First-principles data

[r²SCAN on HSE06 geometries] wurtzite AlN [P63mc], interstitial N, charge 0, spin 1/2, about Cs symmetry, nucleus: N with 1 N at 1.36 Å and 2 Al at 1.83 to 1.84 Å, part of the defect and with the most spin: ¹⁴N quadrupole coupling constant e²qQ/h = -5.15 MHz, spin-up minus spin-down electron count in the atom's Voronoi cell = 0.607 electrons
[r²SCAN on HSE06 geometries] h-boron nitride [P63/mmc], hydrogen–vacancy defect pair (H_i–V_N), at the measured lattice, charge +1, spin 1/2, about Cs symmetry, nucleus: N with 3 B at 1.39 to 1.47 Å, 1.39 Å from the atom with the most spin, mean of 2 alike (remark: this charge is never the stable one): ¹⁴N quadrupole coupling constant e²qQ/h = 0.43 MHz, spin-up minus spin-down electron count in the atom's Voronoi cell = 0.025 electrons
[r²SCAN on HSE06 geometries] beta-silicon nitride [P63/m], interstitial carbon, charge +1, spin 1/2, about C1 symmetry, nucleus: N with 3 Si at 1.71 to 1.73 Å, 2.77 Å from the atom with the most spin: ¹⁴N quadrupole coupling constant e²qQ/h = -2.01 MHz, spin-up minus spin-down electron count in the atom's Voronoi cell = 0.023 electrons
[r²SCAN on HSE06 geometries] beta-gallium oxide, interstitial nitrogen, charge +1, spin 1, about Cs symmetry, nucleus: N with 1 O at 1.22 Å and 2 Ga at 2.04 to 2.05 Å, part of the defect and with the most spin: ¹⁴N quadrupole coupling constant e²qQ/h = 1.89 MHz, spin-up minus spin-down electron count in the atom's Voronoi cell = 1.050 electrons
[PBEsol on HSE06 geometries] monoclinic hafnium oxide [P21/c], vacancy–nitrogen defect pair (V_O–N_O), charge 0, spin 1/2, on the O site with 4 Hf at a mean 2.20 Å and the O site with 3 Hf at a mean 2.08 Å, about C1 symmetry, nucleus: N with 4 Hf at 2.08 to 2.20 Å, part of the defect, 4.38 Å from the atom with the most spin (remark: the sign means little, as η is near 1): ¹⁴N quadrupole coupling constant e²qQ/h = 0.69 MHz
[r²SCAN on HSE06 geometries] hexagonal gallium nitride, iron-for-gallium substitution, charge 0, spin 5/2, about C3v symmetry, nucleus: N with 3 Ga at 1.95 Å and 1 Fe at 1.97 Å, 1.97 Å from the atom with the most spin: ¹⁴N quadrupole coupling constant e²qQ/h = -0.74 MHz, spin-up minus spin-down electron count in the atom's Voronoi cell = 0.184 electrons
[DD-PBE0 on HSE06 geometries] α-quartz SiO2 [P3221], N on O's site next to P on Si's site, charge +1, spin 1/2, about C1 symmetry, nucleus: N with 1 P at 1.62 Å and 1 Si at 1.75 Å, part of the defect and with the most spin (remark: the sign means little, as η is near 1): ¹⁴N quadrupole coupling constant e²qQ/h = 5.36 MHz
[r²SCAN on HSE06 geometries] 4H-silicon carbide [P63mc], hydrogen–nitrogen defect pair (H_i–N_C), 4H polytype, charge +1, spin 1/2, on the quasi-cubic site of C, about Cs symmetry, nucleus: N with 4 Si at 1.89 to 1.92 Å, part of the defect, 2.3 Å from the atom with the most spin (remark: this charge is never the stable one): ¹⁴N quadrupole coupling constant e²qQ/h = -0.14 MHz, spin-up minus spin-down electron count in the atom's Voronoi cell = 0.021 electrons
[r²SCAN on HSE06 geometries] Si2N2O [Cmc21], Cu on Si's site, charge -1, spin 1, about C1 symmetry, nucleus: N with 2 Si at 1.68 to 1.69 Å and 1 Cu at 1.91 Å, 1.91 Å from the atom with the most spin: ¹⁴N quadrupole coupling constant e²qQ/h = -2.60 MHz, spin-up minus spin-down electron count in the atom's Voronoi cell = 0.229 electrons
[r²SCAN on HSE06 geometries] anatase TiO2 [I41/amd], N on O's site next to interstitial H, charge +1, spin 1/2, about Cs symmetry, nucleus: N with 1 H at 1.03 Å and 3 Ti at 2.07 to 2.47 Å, part of the defect and with the most spin (remark: this charge is never the stable one): ¹⁴N quadrupole coupling constant e²qQ/h = 4.86 MHz, spin-up minus spin-down electron count in the atom's Voronoi cell = 0.753 electrons
[PBEsol on HSE06 geometries] diamond cubic silicon [Fd-3m], nitrogen–germanium defect pair (N_i–Ge_Si), charge 0, spin 1/2, about Cs symmetry, nucleus: N with 3 Si at 1.73 to 1.77 Å, part of the defect, 1.73 Å from the atom with the most spin: ¹⁴N quadrupole coupling constant e²qQ/h = -2.20 MHz, spin-up minus spin-down electron count in the atom's Voronoi cell = 0.013 electrons
[r²SCAN on HSE06 geometries] bixbyite indium oxide, interstitial nitrogen, charge 0, spin 1/2, about C1 symmetry, nucleus: N with 1 O at 1.34 Å and 3 In at 2.13 to 2.40 Å, part of the defect and with the most spin: ¹⁴N quadrupole coupling constant e²qQ/h = -5.63 MHz, spin-up minus spin-down electron count in the atom's Voronoi cell = 0.541 electrons